First-principles data

DFT-r2SCAN run on zinc-blende gallium arsenide, niobium substituting for gallium, charge-neutral, N↑ − N↓ = 2 finished: on-site force constant of Nb (in any direction) = 13.9 eV/Å²
DFT-r2SCAN run on β-silicon nitride, niobium substituting for silicon, defect charge of +1 finished: on-site force constant of Nb (softest direction) = 32.5 eV/Å², on-site force constant of Nb (intermediate direction) = 39.9 eV/Å², on-site force constant of Nb (stiffest direction) = 48.2 eV/Å²
DFT-r2SCAN run on zinc-blende Ge0.5Si0.5, niobium substituting for germanium, ordered supercell, defect charge +1, Nb displaced from the lattice site after relaxation finished: on-site force constant of Nb (softest direction) = 6.6 eV/Å², on-site force constant of Nb (intermediate direction) = 17.4 eV/Å², on-site force constant of Nb (stiffest direction) = 17.4 eV/Å²